DFT-r2SCAN gives W at the fcc Ir Σ7 (321)[-111] symmetric tilt GB (one solute per 0.83 nm² of GB, occupying the Ir site that is most compressed) (remark: this method missed its lab check) a segregation energy from a substitutional site in bulk Ir (negative if bound) of -0.01 eV.